formula; system; theory; remark; molecular adsorption energy, E(surface + molecule) − E(surface) − E(molecule) [eV]
amorphous Si3N4, surface groups: 4.3 NH2/nm² + 4.3 NH/nm²; "(cyclopentadienyl)tris(dimethylamido)hafnium adsorbed on a full inhibitor layer of hexafluoroacetylacetone (enol) (bound by Hhfac + NH2* → C5HO2F6* + NH3; 1.7 per nm²), in-plane cell area 1.16 nm²"; optB88-vdW//r2SCAN+rVV10; "not checked against measurements; one patch of a glass that a learned potential made; the slab has a lower form"; -0.93
bare W(110); "MoCl5 adsorbed on a full inhibitor layer of benzotriazole (bound by benzotriazole → C6H5N3*; 2.0 per nm²), less one molecule per cell,, 1.48 nm² cell"; rev-vdW-DF2//r2SCAN+rVV10; not checked against measurements; -6.20
non-crystalline SiO2 with 4.1 surface OH groups per square nanometer; "tetrakis(ethylmethylamido)hafnium adsorbed on a full inhibitor layer of (dimethylamino)trimethylsilane (bound by SiMe3(NMe2) + H* → SiC3H9* + C2H7N; 2.8 per nm²), less one molecule per cell,, in-plane cell area 1.45 nm²"; optB88-vdW//r2SCAN+rVV10; "not checked against measurements; one patch of a glass that a learned potential made; the slab has a lower form"; -1.19
non-crystalline TiO2 with 4.1 surface OH groups per square nanometer; pyridine adsorbed, in-plane cell area 1.46 nm²; optB88-vdW//r2SCAN+rVV10; "not checked against measurements; one patch of a glass that a learned potential made"; -1.40
non-crystalline HfO2 with 6.7 surface OH groups per square nanometer; "tricarbonyl(trimethylenemethane)ruthenium adsorbed on a full inhibitor layer of acetylacetone (enol) (bound by Hacac + OH* → C5H7O2* + H2O; 3.3 per nm²), in-plane cell area 1.19 nm²"; HSE06-D3(BJ)//r2SCAN+rVV10; "not checked against measurements; one patch of a glass that a learned potential made"; -0.58
bare Ru(0001) surface; "trimethylaluminium adsorbed on a full inhibitor layer of butanethiol (bound by BuSH → C4H9S* + ½ H2; 5.7 per nm²), in-plane cell area 1.57 nm²"; optB88-vdW//r2SCAN+rVV10; not checked against measurements; -0.51
bare Cu(111); "tetrakis(tert-butoxo)hafnium adsorbed on a full inhibitor layer of acetic acid (bound by AcOH → C2H3O2* + ½ H2; 6.7 per nm²), less one molecule per cell,, 1.48 nm² cell"; optB88-vdW//r2SCAN+rVV10; not checked against measurements; -1.09
clean TiN(100); (cyclopentadienyl)tris(dimethylamido)hafnium adsorbed, in-plane cell area 1.16 nm²; r2SCAN+rVV10; "not checked against measurements; crowded by its periodic images"; -2.13
non-crystalline Al2O3 with 7.2 surface OH groups per square nanometer; "bis(ethylcyclopentadienyl)ruthenium adsorbed on a full inhibitor layer of acetylacetone (enol) (bound by Hacac + OH* → C5H7O2* + H2O; 3.6 per nm²), less one molecule per cell,, in-plane cell area 1.11 nm²"; HSE06-D3(BJ)//r2SCAN+rVV10; "not checked against measurements; one patch of a glass that a learned potential made; the slab has a lower form"; -0.77
silicon (100) surface, 2×1 dimer reconstruction, with one hydrogen atom on each dimer atom; (2,4-dimethylpentadienyl)(ethylcyclopentadienyl)ruthenium adsorbed, in-plane cell area 1.18 nm²; r2SCAN+rVV10; "not checked against measurements; crowded by its periodic images"; -0.63
buckled-dimer p(2×2) phase of the clean (100) face of germanium; PH3 adsorbed, in-plane cell area 1.28 nm²; r2SCAN+rVV10; -; -1.04
Cu2O(100) with 5.6 bridging OH per nm² (a model of copper's native oxide); "HfCl4 adsorbed on a full inhibitor layer of aniline (bound by aniline + OH* → C6H6N* + H2O; 4.2 per nm²), less one molecule per cell,, 1.43 nm² cell"; optB88-vdW//r2SCAN+rVV10; not checked against measurements; -1.24